{"formula": "NbPt₃", "sg": "P6₃/mmc", "xc": "DFT-HSE06", "remark": "doubtful: it includes the strain energy of another functional's geometry", "formation energy [eV/atom]": -0.79}